According to r²SCAN, In3Au2Ba2 [C2/m, No. 12] has a Ba 5d PDOS at E_F (states/eV/Ba atom) of 0.73, an Au 5d PDOS at E_F (states/eV/Au atom) of 0.097, an In 5s PDOS at E_F (states/eV/In atom) of 0.071 and an In 5p PDOS at E_F (states/eV/In atom) of 0.54. At the r²SCAN level, Ga2RhY8 [C2/m, No. 12] shows an Y 4d PDOS at E_F (states/eV/Y atom) of 0.75, a Rh 4d PDOS at E_F (states/eV/Rh atom) of 0.26, a Ga 4s PDOS at E_F (states/eV/Ga atom) of 0.014 and a Ga 4p PDOS at E_F (states/eV/Ga atom) of 0.28. At the r²SCAN+rVV10 level, Y4AsTe3 [Cmmm, No. 65] shows an Y 4d PDOS at E_F (states/eV/Y atom) of 0.71, an As 4s PDOS at E_F (states/eV/As atom) of 0.005, an As 4p PDOS at E_F (states/eV/As atom) of 0.046, a Te 5s PDOS at E_F (states/eV/Te atom) of 0.005 and a Te 5p PDOS at E_F (states/eV/Te atom) of 0.074. According to r²SCAN, Cr4Ti4Si7 [I4/mmm, No. 139] has a Ti 3d PDOS at E_F (states/eV/Ti atom) of 1.02, a Cr 3d PDOS at E_F (states/eV/Cr atom) of 0.73 and a Si 3p PDOS at E_F (states/eV/Si atom) of 0.12. According to r²SCAN, InMg5Y4 [C2/m, No. 12] has an Y 4d PDOS at E_F (states/eV/Y atom) of 1.11, an In 5s PDOS at E_F (states/eV/In atom) of 0.013 and an In 5p PDOS at E_F (states/eV/In atom) of 0.31. According to r²SCAN, AlAu4 [Cmmm, No. 65] has an Au 5d PDOS at E_F (states/eV/Au atom) of 0.075 and an Al 3p PDOS at E_F (states/eV/Al atom) of 0.38. According to r²SCAN, Rh2NiTe4 [C2/m, No. 12] has a Ni 3d PDOS at E_F (states/eV/Ni atom) of 0.52, a Rh 4d PDOS at E_F (states/eV/Rh atom) of 0.23, a Te 5s PDOS at E_F (states/eV/Te atom) of 0.020 and a Te 5p PDOS at E_F (states/eV/Te atom) of 0.26. According to r²SCAN, IrRh3Ni4 [C2/m, No. 12] has a Ni 3d PDOS at E_F (states/eV/Ni atom) of 1.03, a Rh 4d PDOS at E_F (states/eV/Rh atom) of 1.07 and an Ir 5d PDOS at E_F (states/eV/Ir atom) of 1.09. According to r²SCAN, SnCu2 [Fd-3m, No. 227] has a Cu 3d PDOS at E_F (states/eV/Cu atom) of 0.089, a Sn 5s PDOS at E_F (states/eV/Sn atom) of 0.12 and a Sn 5p PDOS at E_F (states/eV/Sn atom) of 0.40. According to r²SCAN, UMnTlS3 [Cmcm, No. 63] has a Tl 6s PDOS at E_F (states/eV/Tl atom) of 0.002, a Tl 6p PDOS at E_F (states/eV/Tl atom) of 0.015, a Mn 3d PDOS at E_F (states/eV/Mn atom) of 0.17, a U 6d PDOS at E_F (states/eV/U atom) of 0.14, a U 5f PDOS at E_F (states/eV/U atom) of 0.85 and a S 3p PDOS at E_F (states/eV/S atom) of 0.027. At the r²SCAN level, Ca2La3Pt2 [C2/m] shows a Ca 3d PDOS at E_F (states/eV/Ca atom) of 0.35, a La 5d PDOS at E_F (states/eV/La atom) of 0.93, a La 4f PDOS at E_F (states/eV/La atom) of 0.081 and a Pt 5d PDOS at E_F (states/eV/Pt atom) of 0.086. At the r²SCAN level, CrCo6Al5 [Cmmm] shows a Cr 3d PDOS at E_F (states/eV/Cr atom) of 1.38, a Co 3d PDOS at E_F (states/eV/Co atom) of 0.52 and an Al 3p PDOS at E_F (states/eV/Al atom) of 0.13. According to r²SCAN+rVV10, Tl3NaSb2Te6 [C2/m, No. 12] has a Tl 6s PDOS at E_F (states/eV/Tl atom) of 0.29, a Tl 6p PDOS at E_F (states/eV/Tl atom) of 0.071, a Sb 5s PDOS at E_F (states/eV/Sb atom) of 0.14, a Sb 5p PDOS at E_F (states/eV/Sb atom) of 0.12, a Te 5s PDOS at E_F (states/eV/Te atom) of 0.009 and a Te 5p PDOS at E_F (states/eV/Te atom) of 0.58. At the r²SCAN level, InAu3Mg2 [P4/mmm, No. 123] shows an Au 5d PDOS at E_F (states/eV/Au atom) of 0.055, an In 5s PDOS at E_F (states/eV/In atom) of 0.19 and an In 5p PDOS at E_F (states/eV/In atom) of 0.33. According to r²SCAN, Sc2Zr3Zn2 [R3m] has a Sc 3d PDOS at E_F (states/eV/Sc atom) of 0.41, a Zr 4d PDOS at E_F (states/eV/Zr atom) of 0.32 and a Zn 3d PDOS at E_F (states/eV/Zn atom) of 0.007. According to r²SCAN+rVV10, Ba6IrBi2 [P21/c] has a Ba 5d PDOS at E_F (states/eV/Ba atom) of 0.25, an Ir 5d PDOS at E_F (states/eV/Ir atom) of 0.066, a Bi 6s PDOS at E_F (states/eV/Bi atom) of 0.004 and a Bi 6p PDOS at E_F (states/eV/Bi atom) of 0.084.